DFT results

Q: What does RPBE-D3//r2SCAN+rVV10 give for RuCp2 adsorbed on 4H-SiC(0001), with one H on each top Si atom (non-dissociative adsorption, θ = 1.02 nm⁻²) (remark: not checked against measurements)?
A: The energy of adsorption, negative when adsorption is favorable is -0.42 eV.

Task: estimate the HSE06 result for F_i–H_i in monoclinic ZrO2 (spin-1/2 center with charge +1 and roughly C1 symmetry).
Answer: total spin population on the F atoms 0.08 electrons, total spin population on the H atoms 0.00 electrons, total spin population on the O atoms 0.95 electrons and total spin population on the Zr atoms -0.03 electrons

Q: What does r2SCAN+rVV10 give for 1H-MoTe2 monolayer, free-standing, with one top-side Te point vacancy and one Na atom (adsorbed state reached from the upper face, periodic substrate layer of 62 atoms)?
A: The ε_HOMO relative to E_vac on the atom's side is -4.49 eV and the LUMO energy relative to the vacuum level on the atom's side is -3.84 eV.

Task: estimate the HSE06 (relaxed in HSE06) result for interstitial O in non-crystalline In-Ga oxide of metal ratio In:Ga = 1:5 (site where the 0 charge state forms a peroxide anion, each O coordinated to two Ga, at 1.91 and 2.04 Å for one O and 2.08 and 2.21 Å for the other) (remark: a learned potential made the glass; not checked against measurements, and a related check on crystals missed; one site in one model; includes a lasting rearrangement of the glass).
Answer: (0/-) CTL below the CBM 0.89 eV, (-/2-) CTL below the CBM 1.59 eV, (0/2-) CTL above the VBM 2.02 eV, (0/-) CTL above the VBM 2.37 eV and (-/2-) CTL above the VBM 1.67 eV

Q: What does r2SCAN+rVV10 give for one H2O molecule in amorphous silicon oxycarbide with 9% C and no H (modelled as Si42C10O64) (at one cell's bottleneck, in a ring of 14 Si, 2 C and 12 O atoms, centred 2.95 Å from the nearest atom of the undisturbed glass, closest contact H to O 2.17 Å) (remark: the glass is a bond-switching model; for the intact gas, which may also react with the glass)?
A: The length of the diffusive jump over the energy barrier is 3.7 Å, the largest net atomic displacement in the glass network on barrier crossing is 0.3 Å, the E_TS − E(shallower site) for that single hop at coarser settings is 0.07 eV and the single-hop migration barrier from the deeper site (coarser settings) is 0.20 eV.

Q: What does transition-state theory on r2SCAN+rVV10 (no better than guessing on published processes) give for the initial uptake of (1-ethyl-1,4-cyclohexadiene)(ethylbenzene)ruthenium after the inhibitor bis(dimethylamino)dimethylsilane (100 Pa; a full layer wherever it stays) on clean TiN(100) versus NH2/NH-terminated amorphous Si3N4 (4.3 and 4.3 nm⁻², respectively) (precursor supplied at 10 Pa) (remark: this method missed its lab check on sticking probabilities; first steps on ideal surfaces, not a film's selectivity; one patch of a glass that a learned potential made; the limits are for a further step that takes 1 s or no time; the slab has a lower form; this approach missed its lab check on selectivity; uptake on Si3N4 is rough; uptake on TiN(100) is rough)?
A: The lower bound on log₁₀(r_TiN(100)/r_Si3N4) at 150 °C is -12.8 and the upper limit of log10 of the uptake rate on TiN(100) over that on Si3N4 at 150 °C is -10.5.

Task: estimate the PBE0-D3(BJ)/SMD//B3LYP-D4 result for the aqueous cleavage of the Si-Si bond of SiH2-SiH2 in the ring SiH2(SiH2)4 (a cluster model of amorphous silicon) by F⁻ (1 M etchant, 3 more waters treated explicitly, associative channel) (remark: this method missed its lab check; no saddle was found, so a constrained structure stands in for it; in ωB97M-V/SMD it lies below a neighboring minimum, so is no barrier from that side).
Answer: ΔG_TS2 (Si-Si breaking, T = 25 °C, relative to the free reactants) 78.8 kJ/mol and free-energy change at 25 °C on going from the isolated reactants to the third transition state (formation of the Si-O bond) 81.9 kJ/mol

Task: estimate the PBEsol ΔSCF on r2SCAN+rVV10 geometries result for a surface Ti atom (bonded to 8 Si, and to N of the adsorbate; level with the adsorbate-free surface's top heavy atom) beside intact adsorbed N2H4 on bare TiSi2 (001) substrate (C54 phase) (θ = 0.64 nm⁻²) (remark: its lab check passed, but had no case like this; the thin slab distorts; the surface is metastable, as it has a lower form; its calibration, in a metal, may not carry over).
Answer: BE(Ti 2p3/2) relative to the Fermi edge with single-line experimental calibration 453.95 eV